{"compound": "zincite (ZnO)", "system": "nearest-neighbor V_O–N_O pair, charge +2, spin 1/2, about Cs symmetry, nucleus: O with 4 Zn at 1.89 to 2.00 Å, 3.2 Å from the atom with the most spin, mean of 2 alike", "method": "PBEsol on HSE06 geometries", "isotropic ¹⁷O HFCC [MHz]": -0.52, "¹⁷O dipolar hyperfine coupling T (A∥ = a_iso + 2T) [MHz]": -2.26, "eQV_zz/h at the ¹⁷O nucleus [MHz]": -1.15, "∫(ρ↑ − ρ↓) dV over the atom's Voronoi cell [electrons]": 0.012}
{"compound": "InP", "space_group": "F-43m, #216", "system": "Ge on In's site at the coherent twin boundary on (111), a rotation twin, charge +1, relative to its site in the bulk on the polar fault's lower-energy side", "method": "r²SCAN (VASP)", "remark": "not checked against measurements; uncertain by about 0.005 eV from the potential step across the fault", "relative energy of the site in a hexagonally stacked layer 1.3 Å from the fault centre towards the anion-terminated face [eV]": 0.030, "site energy ΔE in a cubic stacking environment, 2.1 Å from the centre of the planar defect towards the cation-terminated face [eV]": -0.004, "relative defect energy ΔE at a cubic (k) site 4.7 Å from the fault mid-plane towards the anion-polar face [eV]": 0.018, "site energy ΔE in a cubic stacking environment, 5.6 Å from the centre of the planar defect towards the cation-terminated face [eV]": -0.001}
{"compound": "non-crystalline In–Ga–Zn oxide with [In]:[Ga]:[Zn] = 2:1:3", "system": "Ga atom (bonded to 5 O; to 4 O without the defect; 2.68 Å from the defect) at an O vacancy (charge +2; the missing O was bonded to 1 In, 1 Ga and 2 Zn; nearest metals Zn at 1.8 Å, In at 2.1 Å, Zn at 2.5 Å, Ga at 2.7 Å and Zn at 3.1 Å)", "method": "HSE06 on r²SCAN geometries", "remark": "such values missed their lab check; a learned potential made the glass; includes a lasting rearrangement of the glass", "⁷¹Ga NMR quadrupolar coupling parameter C_Q [MHz]": 24.7}
{"compound": "transformation of surface-bound Mo(NH3)F6 into surface-bound Mo(NH2)(HF)F5 on the Mo/N-terminated (001) facet of β-phase Mo2N", "method": "harmonic transition-state theory on optB88-vdW//rev-vdW-DF2", "remark": "the same calculation in rev-vdW-DF2 missed its lab check on barriers; the program warned about an electronic state; only an estimate, as no saddle converged", "log10(kf/s⁻¹) at 200 °C": -3.9, "log10(kf/s⁻¹) at 300 °C": -0.8, "log10(kf/s⁻¹) at 400 °C": 1.4, "log10 of the reverse rate constant in s⁻¹ at 300 °C": 6.6}
{"compound": "layer of F adatoms on the (110) surface of CoSi2 with mixed Co-Si termination", "system": "1.21 nm² cell", "method": "rev-vdW-DF2", "remark": "not checked against measurements; lies above a mixture of thinner and denser layers in rev-vdW-DF2", "mean reaction energy per adsorbate for forming the adlayer from F2(g), at 4.9 nm⁻² [eV]": -3.78}
{"compound": "gas-phase electron-impact dissociative ionization e + Ge(OAc)2 → Ge(OAc)⁺ + OAc + 2e", "method": "PBE0-D3(BJ)//ωB97X-D3(BJ)", "remark": "not checked against measurements", "0 K thermochemical limit for the reaction [eV]": 10.76}
{"compound": "reaction Mo(PhEt)* → Mo* + PhEt* on Mo(110)", "system": "PhEt: ethylbenzene", "method": "harmonic transition-state theory on RPBE//rev-vdW-DF2", "log10(kf/s⁻¹) at 200 °C": 8.0, "log10(kf/s⁻¹) at 300 °C": 8.8, "log10(kf/s⁻¹) at 400 °C": 9.5, "common logarithm of the rate constant of the back reaction in s⁻¹ per site, at 300 °C and unit coverages": 7.4}
{"compound": "gas-phase electron-impact dissociative ionization ZrClBr + e⁻ → Cl⁺ + ZrBr + 2e⁻", "method": "CCSD(T)//ωB97X-D3(BJ)", "remark": "not checked against measurements; a ground state's spin is unsure", "0 K thermochemical limit for the reaction [eV]": 18.34}
{"compound": "(0001)-oriented α-Al2O3 with its surface hydroxylated to 15.3 bridging OH per nm²", "system": "O atom (in CH3O3S, which has no bond to the surface; bonded to S; accepting 2 H bonds from O) of reacted MeSO3H (split into CH3O3S (with no bond to the surface) and H (on O)), coverage 0.73 per nm²", "method": "HSE06 ΔSCF on r²SCAN+rVV10 geometries", "remark": "its lab check passed, but had no case like this; other products may be lower", "O 1s binding energy (referenced to the vacuum level of the adsorbate-free surface, calibrated to one measured line) [eV]": 536.09, "O 1s binding energy shift relative to the substrate peak [eV]": 1.93}
{"compound": "isolated neutral N–Hf diatomic system", "system": "lowest electronic state found, the interaction energy over the bare nuclei's repulsion", "method": "scalar-relativistic r²SCAN", "remark": "not checked against measurements; lacks spin-orbit coupling, which matters here", "screening function Φ(R = 1.4 Å)": -0.000338, "screening function Φ(R = 1.5 Å)": -0.000860}
{"compound": "bare TiN(100) slab", "system": "reaction [C2H3O2]* + Ru(tmm)(CO)3 → [C2H3O2]Ru(tmm)(CO)2* + CO (Ru(tmm)(CO)3 = tricarbonyl(trimethylenemethane)ruthenium) at a full inhibitor layer of acetic acid (bound by AcOH → C2H3O2* + ½ H2; 5.6 per nm²), 1.78 nm² cell, gas at 10 Pa", "method": "transition-state theory on r²SCAN+rVV10", "remark": "not checked against measurements; from a constrained structure, not a true saddle; the final products' energy is unknown; with estimated vibrations", "lg(r_net / s⁻¹) per site, competing pathways excluded, T = 150 °C": -45.1, "lg(r_net / s⁻¹) per site, competing pathways excluded, T = 250 °C": -36.9, "lg(r_net / s⁻¹) per site, competing pathways excluded, T = 350 °C": -31.3}
{"compound": "O vacancy near the o-Hf0.5Zr0.5O2(100)/a-Al2O3 interface", "system": "0.0 Å into the amorphous Al2O3 from interface 1, total charge 0, reaction: among the atoms of the O vacancy + H2, a step that breaks Al-H and Al-H and forms Zr-H and Hf-H", "method": "RPBE", "remark": "one path at one site in one model; not checked against measurements", "initial-state energy relative to the isolated neutral site and gas-phase H2 [eV]": -0.66}
{"compound": "Ti(NMe2)4 adsorbed on AlN(0001), with NH2 on three in four of the top Al atoms and NH3 on the rest", "system": "coverage 1.00 per nm², intact", "method": "HSE06-D3//r²SCAN+rVV10", "remark": "not checked against measurements; the slab has an unscreened polarization field", "adsorption energy (negative if bound) [eV]": -0.76}
{"compound": "initially bare monoclinic HfO2(-111), after adsorbing 10.7 HF per nm²", "system": "reaction HF(g) → HF(surface, split or whole), 1.31 nm² cell", "method": "HSE06//r²SCAN+rVV10", "remark": "not checked against measurements; a rebuilt layer, which a real surface needn't reach", "mean energy of reaction for building up this coverage from zero [eV]": -1.27, "mean differential reaction energy over the coverage step from 6.9 per nm² to this coverage [eV]": -0.64}
{"compound": "gaseous WF", "system": "name: tungsten monofluoride", "method": "ωB97X-D3(BJ)", "zero-point energy [eV]": 0.039, "harmonic wavenumber (ωe) [cm-1]": 637}
{"compound": "amorphous Ga-Zn oxide (Ga:Zn = 1:1)", "system": "O atom (neighbours Ga at 1.87 Å (which has 3 O), Ga at 1.90 Å (5 O), Zn at 1.99 Å (5 O), Zn at 2.44 Å (4 O); 2.66 Å from the defect) at an O vacancy (charge +1; the missing O was bonded to 1 Ga and 2 Zn; nearest metals Ga at 1.5 Å, Zn at 2.1 Å, Zn at 2.2 Å, Ga at 2.9 Å and Ga at 3.2 Å)", "method": "HSE06 on r²SCAN geometries", "remark": "a learned potential made the glass; this form is never the stable one in HSE06", "s contribution to the local spin moment in the PAW sphere [electrons]": 0.010, "p-orbital spin population in the atom's PAW sphere [electrons]": 0.089}
{"compound": "wurtzite GaN with Ca on 16.7% of the cation sites and Ta on 8.33% of the cation sites", "system": "stress-free, one quasi-random Ga36Ca8Ta4N48 cell, uniform polarization reversal through the layered hexagonal structure", "method": "r²SCAN+rVV10", "average displacement of the anions with respect to the cations [Å]": 1.258, "effective charge per anion over the polarisation reversal path [e]": -3.04}
{"compound": "β-Si3N4(0001) covered with NH2 (6.0 nm⁻²) and NH (6.0 nm⁻²)", "system": "loss peak (mostly the twist of NH2 bonded to two Si) in the infrared difference spectrum (after less before, reacting groups only, field normal to the surface, 20 cm-1 line width) of the step N-MoF5* + NH3 → N-MoF4(NH2)* + HF (earlier: MoF6 binds at N-H and loses F as HF; one surface proton had also moved), 1.5 nm² cell", "method": "r²SCAN+rVV10", "remark": "not checked against measurements; the product may have lower forms", "loss of infrared intensity per cell, expressed as that of a single line of equal height [km/mol]": 45}
{"compound": "ilmenite-type NaNbO3", "system": "stress-free", "method": "PBEsol", "remark": "not checked against measurements; the ilmenite-type cell's phonons weren't tested", "total energy with respect to the perovskite phase [meV per formula unit]": -4.2}
{"compound": "4H-SiC", "space_group": "P6_3mc, #186", "system": "nearest-neighbor V_C–Ga_Si pair, on the hexagonal site of Si and the quasi-cubic site of C, net spin 0 μB at charge +1 and 1 μB at charge 0", "method": "HISS", "mass-weighted lattice relaxation ΔQ between the +1 and 0 charge states [amu^½ Å]": 1.42, "largest atom displacement on changing charge state, +1/0 [Å]": 0.14}
{"compound": "reaction 3 IrCp(CO)2(g) + 5/2 Si2H6(g) → Ir3Si5(s) + 3 CpH(g) + 6 CO(g) + 6 H2(g)", "method": "r²SCAN+rVV10//rev-vdW-DF2", "remark": "this method missed its lab check, putting depositions too far uphill", "electronic energy change of the reaction, ΔE [eV]": -2.62, "Gibbs free energy of reaction at 200 °C and 1 bar partial pressure of each gas [eV]": -8.38, "Gibbs free energy of reaction at 300 °C and 1 bar partial pressure of each gas [eV]": -9.50, "Gibbs free energy of reaction at 400 °C and 1 bar partial pressure of each gas [eV]": -10.60}
{"compound": "0.25 ML O(hcp)/Ru(0001) in the (2×2) phase", "system": "reaction Hf(NMe2)4 → Hf(NMe2)3* + NMe2* (Hf(NMe2)4 = tetrakis(dimethylamido)hafnium), 1.01 nm² cell", "method": "RPBE//r²SCAN+rVV10", "remark": "not checked against measurements", "adsorbed-product state energy with respect to the isolated reactants (with annealing of the surface) [eV]": 0.86}
{"compound": "perovskite-phase BaTiO3 with 1 yttrium and 1 niobium co-substituted for titanium in every 8 formula units", "system": "lowest arrangement found, stress-free, space group Cm, pseudocubic axes a ≤ b ≤ c", "method": "LDA", "remark": "not checked against measurements", "a [Å]": 3.995, "b lattice parameter [Å]": 3.995, "c-axis lattice constant [Å]": 4.068, "V/Z [Å3]": 64.92, "mean metal–anion–metal bridging angle between octahedra [°]": 172.1, "maximum deviation of the cell angles from 90° [°]": 0.2}
{"compound": "low-density amorphous InGaZnO4 (5.24 g/cm³) with one O atom replaced by N", "system": "charge -1, as a nitride ion, with N bonded to Zn at 1.92 Å, Zn at 1.95 Å, In at 2.15 Å, In at 2.26 Å", "method": "r2SCAN", "remark": "a learned potential made the glass", "highest harmonic wavenumber of the defect with the host atoms frozen [cm-1]": 559, "Bader charge of that N [e]": -1.48}